Q: What does PBEsol give for cubic perovskite potassium zinc fluoride (+2.4% biaxial strain in the (110) plane, other dimensions held)?
A: The mean distance to the nearest neighbour is 2.222 Å, the shortest distance from K to its first shell of neighbours is 2.870 Å and the longest distance from K to its first shell of neighbours is 2.938 Å.

Q: What does GW (G0W0 from HSE06) give for LiAgCrO4 (space group I-4) (+3.6% uniaxial strain along [001])?
A: The onset of strong absorption (10 per μm) is 4.813 eV, the reflectance at 589 nm is 10.87 %, the refractive index at 589 nm is 1.984, the extinction coefficient at 589 nm is 0.000, the refractive index at 193 nm is 1.935 and the extinction coefficient at 193 nm is 0.450.

Task: estimate the MACE-MPA-0 (machine-learned potential) result for orthorhombic WInO4 (space group Cmmm, No. 65) (remark: doubtful: it relaxed to a cell whose proportions differ from the given one's by over 8%).
Answer: lowest optical phonon at the zone centre (negative if imaginary) 105.2 cm⁻¹

Task: estimate the r2SCAN result for Ba3Al2Ge2 (space group Immm).
Answer: bulk modulus 36 GPa

Q: What does LDA give for orthorhombic CaCoNiSi2 (space group Imma, No. 74) (remark: doubtful: it includes the strain energy of another functional's geometry)?
A: The formation energy is -0.72 eV/atom.

Q: What does BLYP give for tetragonal SrPd2GaAl (space group I-4m2, No. 119)?
A: The density of states within about 0.2 eV of the Fermi level is 0.502 states/eV per atom.

Q: What does MACE-MPA-0 (machine-learned potential) give for tetragonal BeMnTe2 (space group I-42d, No. 122) (remark: not the ground state)?
A: The shear modulus (Hill average) is 23.01 GPa, the Young's modulus (Hill average) is 59.54 GPa, the elastic constant C11 is 74.13 GPa, the elastic constant C12 is 37.91 GPa, the elastic constant C13 is 37.18 GPa and the elastic constant C33 is 61.95 GPa.

Q: What does MACE-MPA-0 (machine-learned potential) give for tetragonal Nb7Sn (space group I4/mmm, No. 139)?
A: The elastic constant C44 is 34.16 GPa, the Poisson's ratio (Hill average) is 0.398, the longitudinal speed of sound in a polycrystal is 5.161 km/s, the transverse speed of sound in a polycrystal is 2.123 km/s and the elastic Debye temperature is 270.4 K.

Task: estimate the r2SCAN result for MgAt2 (space group I-42d).
Answer: calculated band gap 3.14 eV

Task: estimate the rVV10 result for monoclinic SiSe (silicon monoselenide) (space group Cm, No. 8) (on the lattice of SiTe).
Answer: density of states within about 0.2 eV of the Fermi level 0.063 states/eV per atom

Task: estimate the vdW-DF-cx result for triclinic C6H6Cl6FeO9Ru2 (space group P-1, No. 2) (at 1.5 GPa).
Answer: net magnetic moment 0.13 μB/atom

Q: What does r2SCAN give for tetragonal FeRhO4 (space group I41md, No. 109)?
A: The net magnetic moment is 0.14 μB/atom.